First-principles data

TiHf5C5N [No. 10]
functional: r²SCAN
electronic DOS in a window of about ±0.4 eV centered on the Fermi energy: 0.152 states/eV per atom

Sn3Ge13 [Cm], neutral Ge vacancy (site 6 of 13), 48-atom cell
functional: SG4
electronic DOS in a window of about ±0.4 eV centered on the Fermi energy: 0.175 states/eV per atom

Y4AsTe3 [Cmmm], P substituting for As, 1 in 4
functional: GGA-PBEsol
electronic DOS in a window of about ±0.4 eV centered on the Fermi energy: 0.435 states/eV per atom

Ti3Nb3Co7 [R3m], neutral Co vacancy (site 3 of 3), 52-atom cell
functional: r2SCAN+rVV10
remark: doubtful
electronic DOS in a window of about ±0.4 eV centered on the Fermi energy: 1.039 states/eV per atom
spin polarisation in the vicinity of the Fermi level: -18.14 %
total spin moment per cell: 27.28 Bohr magnetons
maximum local spin moment: 1.792 Bohr magnetons

TiPtCu4 [No. 216]
functional: MS-B86bl
electronic DOS in a window of about ±0.4 eV centered on the Fermi energy: 0.494 states/eV per atom

AgCuAl3 [No. 164]
functional: r²SCAN
electronic DOS in a window of about ±0.4 eV centered on the Fermi energy: 0.258 states/eV per atom

Nb4SeS11 [No. 6]
functional: MVS
electronic DOS in a window of about ±0.4 eV centered on the Fermi energy: 0.215 states/eV per atom

Sc3Pd2Ge4 [No. 12]
functional: r2SCAN-L
electronic DOS in a window of about ±0.4 eV centered on the Fermi energy: 0.401 states/eV per atom

Mg3Ru3Ga2B [No. 189], neutral Mg on the Ru site, 27-atom simulation cell
functional: HSE03
electronic DOS in a window of about ±0.4 eV centered on the Fermi energy: 0.263 states/eV per atom

Rh2PtNi [No. 123]
functional: r2SCAN+rVV10
electronic DOS in a window of about ±0.4 eV centered on the Fermi energy: 1.136 states/eV per atom
spin polarisation in the vicinity of the Fermi level: -33.82 %
maximum local spin moment: 1.022 Bohr magnetons

orthorhombic Mo2C, C-site Si, 25% Si-doped
functional: LDA+SOC
electronic DOS in a window of about ±0.4 eV centered on the Fermi energy: 0.648 states/eV per atom

Sc2Se [No. 164], Se-site P, 1 in every 9 substituted
functional: WC
electronic DOS in a window of about ±0.4 eV centered on the Fermi energy: 1.156 states/eV per atom